Simulation summary

When a 2D sheet of ordered AlTe$_{0.5}$Se$_{0.5}$ is calculated with HSEsol, the theoretical electronic band gap is 2.18 eV.